Mg$_{2}$Ga in P-62c, No. 190, at 2 GPa by OFR2 -> density of states within about 0.4 eV of the Fermi level 0.317 states/eV per atom
WSn$_{2}$ in Fddd, No. 70 by HSE -> density of states within about 0.4 eV of the Fermi level 0.312 states/eV per atom
TaWMo$_{2}$Se$_{8}$ in P-6m2, No. 187, (0001)-plane biaxial strain: -1.5% by LDA -> density of states within about 0.4 eV of the Fermi level 0.218 states/eV per atom
Ti$_{5}$Co$_{6}$Ni in Immm, No. 71 by r²SCAN -> density of states within about 0.4 eV of the Fermi level 0.739 states/eV per atom
Ca4CoNi3Ga8 in Cm, on the lattice of Ba4CoNi3Ga8 by r²SCAN -> density of states within about 0.4 eV of the Fermi level 0.583 states/eV per atom
Au$_{8}$Zn$_{2}$Al in C2/m, No. 12 by PBEsol+D3(BJ) -> density of states within about 0.4 eV of the Fermi level 0.264 states/eV per atom
Nb$_{6}$PdGa in R-3, No. 148 by GGA-PBEsol -> density of states within about 0.4 eV of the Fermi level 1.196 states/eV per atom
Hf3NbAl12 in Im-3m by r²SCAN -> density of states within about 0.4 eV of the Fermi level 0.470 states/eV per atom